With rev-vdW-DF2, we obtain for AlH(N(CH₃)₃)* → Al(N(CH₃)₃)* + H* on the Al/Ir-terminated IrAl(110) surface (remark: this method puts whole depositions too far uphill; a bond is so stretched that an adsorbate may be little more than its pieces) a reaction energy (each species adsorbed separately) of -0.32 eV.
Calculations on the reaction NiCp(NO)* → Ni(cyclo[CCHCHCHCH])(NO)* + H* on Ni(111) with RPBE//rev-vdW-DF2 (remark: this method puts whole depositions too far uphill; a ligand is bound by another atom than usual) yield a reaction energy (each species adsorbed separately) of 0.21 eV.
With RPBE//rev-vdW-DF2, we obtain for the elementary step SiHCl₃* + * → SiHCl₂* + Cl* on NbSi₂(101̄2) with Si termination (remark: not checked against measurements) a reaction energy (each species adsorbed separately) of -0.65 eV.
With RPBE//rev-vdW-DF2, we obtain for the CoSi(100) surface reaction SiClN(C(CH₃)(NCH(CH₃)₂))(CH(CH₃)₂) → iPr-amd + SiCl (Co/Si termination, all species adsorbed) (iPr-amd: N,N'-diisopropylacetamidinate) (remark: not checked against measurements) a reaction energy (each species adsorbed separately) of -0.43 eV.
Calculations on CHCCHCCH dissociation into CHCCH and CHC on the Si-terminated (011) surface of PtSi (lattice axes b < a < c) with rev-vdW-DF2 (remark: not checked against measurements) yield a reaction energy (each species adsorbed separately) of 0.59 eV.
With r²SCAN+rVV10//rev-vdW-DF2, we obtain for the reaction N2H4* → 2 NH2* on Ir(111) precovered with 1.9 (MeCp) per nm² (1.61 nm² cell) (remark: not checked against measurements) a reaction energy (each species adsorbed separately) of -1.17 eV.
Calculations on the reaction cyclo[CH2CH2CHCHCH]* → CpH* + H* on Si-terminated C49-TiSi2(021) (axes a < c < b) with RPBE//rev-vdW-DF2 (remark: not checked against measurements) yield a reaction energy (each species adsorbed separately) of 0.17 eV.
Calculations on the reaction O-H* + MoO2Cl2 → O-MoO2Cl* + HCl (first ligand exchange) on hydroxylated bixbyite In₂O₃(111) with 3.4 bridging OH/nm² (surface cell area 1.78 nm²) with HSE06-D3(BJ)//r²SCAN+rVV10 (remark: not checked against measurements) yield a reaction energy (from the separated reactants to the separated products) of -1.29 eV, a reaction energy (from the separated reactants to the separated products, at the best site found) of -1.44 eV, a reaction energy (from the separated reactants to the adsorbed products, before desorption) of -1.63 eV and a desorption energy of the gaseous product of 0.34 eV.
Calculations on the reaction MoCl4* + H2 → MoHCl3* + HCl on amorphous SiO₂ with 4.1 OH/nm², functionalized by O-H* + MoCl₅ → O-MoCl₄* + HCl (1.45 nm² surface unit cell) with r²SCAN+rVV10 (remark: not checked against measurements; one patch of a glass that a learned potential made; the precursor's own reaction is doubtful; the slab has a lower form) yield a reaction energy (from the separated reactants to the separated products) of 1.03 eV.
Calculations on the reaction CH2CH* → CH2C* + H* on Si-terminated ZrSi2(021) (axes c < a < b) with r²SCAN+rVV10//rev-vdW-DF2 (remark: not checked against measurements) yield a reaction energy (each species adsorbed separately) of 0.33 eV.
With r²SCAN+rVV10, we obtain for the etch step (*Si)2SiCl2 + Cl2(g) → (*Si)SiCl3 + *SiCl (Cl2 breaking the Si-Si back bond; once the site has reacted with 1 Cl2) on Si(111) terminated with one Cl per outermost Si atom (surface unit cell of 1.15 nm²) (remark: not checked against measurements; a ligand bridges two atoms, which the equation doesn't show; an adsorbed atom starts beneath the surface; includes the strain of a crowded layer; other bonds change too) a reaction energy (from the separated reactants to the product) of -0.78 eV.
With r²SCAN+rVV10, we obtain for the reaction [C4H9S]* + HfCp2Cl2 → Cl* + [C4H9S]Hf(C5H5)2Cl (HfCp2Cl2 = dichlorobis(cyclopentadienyl)hafnium) at a full inhibitor layer of butanethiol (bound by BuSH + OH* → C4H9S* + H2O; 3.3 per nm²), less one molecule per cell, on amorphous HfO₂ surface bearing 6.7 OH groups per nm² (1.19 nm² surface unit cell) (remark: not checked against measurements; in the adsorbed product the ligand only bridges to the surface; one patch of a glass that a learned potential made) a reaction energy (from the separated reactants to the adsorbed products) of -0.32 eV.